First-principles data

formula	symmetry	case	functional	result
HfTiN	Cmmm	+3% biaxial strain in the (001) plane	DFT (PBEsol)	longest Hf bond length in the first coordination shell 2.262 Å; ε<sub>zz</sub> (z normal to the (001) plane) -1.354 %
HfTiO4	Pc	-1.5% uniaxial strain along [001]	DFT (r2SCAN)	longest Hf bond length in the first coordination shell 2.361 Å; average strain perpendicular to the loading direction 0.411 %
Hf<sub>4</sub>CN<sub>3</sub>	Pmmm, No. 47	-	DFT (PBE)	longest Hf bond length in the first coordination shell 2.307 Å
hafnium titanium silicide Hf<sub>4</sub>Ti<sub>4</sub>Si<sub>5</sub>	Cmmm, No. 65	+3% (001) biaxial strain	DFT (PBE)	longest Hf bond length in the first coordination shell 3.151 Å; ε<sub>zz</sub> (z normal to the (001) plane) -3.011 %
hafnium tantalum niobium carbide HfTa<sub>2</sub>Nb<sub>2</sub>C<sub>5</sub>	Imm2, No. 44	-	DFT (PBE)	longest Hf bond length in the first coordination shell 2.287 Å
hafnium nickel silicide Hf<sub>3</sub>Ni<sub>2</sub>Si<sub>3</sub>	Cmcm, No. 63	+3.6% (100) biaxial strain	DFT (PBEsol)	longest Hf bond length in the first coordination shell 3.492 Å; ε<sub>zz</sub> (z normal to the (100) plane) -3.013 %
Ti3Hf2C2N3	Imm2	+2% biaxial strain in the (001) plane	DFT (r2SCAN)	longest Hf bond length in the first coordination shell 2.316 Å; ε<sub>zz</sub> (z normal to the (001) plane) -0.947 %
HfSi<sub>3</sub>CGe<sub>3</sub>	Pmm2, No. 25	-	DFT (PBEsol)	longest Hf bond length in the first coordination shell 2.175 Å
hafnium zirconium titanium silicide HfZrTi<sub>2</sub>Si<sub>4</sub>	Pm, No. 6	-0.5% (001) biaxial strain	DFT (PBE)	longest Hf bond length in the first coordination shell 2.842 Å; ε<sub>zz</sub> (z normal to the (001) plane) 0.441 %
hafnium zirconium titanium oxide HfZr<sub>2</sub>TiO<sub>8</sub>	Cmm2, No. 35	+1.6% (001) biaxial strain	DFT (PBE)	longest Hf bond length in the first coordination shell 2.142 Å; ε<sub>zz</sub> (z normal to the (001) plane) -0.922 %
Hf<sub>2</sub>ZrSiSe<sub>8</sub>	Amm2, No. 38	-	PBE+D3(BJ)	longest Hf bond length in the first coordination shell 2.779 Å
hafnium titanium nitride Hf<sub>2</sub>Ti<sub>3</sub>N<sub>5</sub>	Immm, No. 71	+1.6% (001) biaxial strain	DFT (r2SCAN)	longest Hf bond length in the first coordination shell 2.251 Å; ε<sub>zz</sub> (z normal to the (001) plane) -1.015 %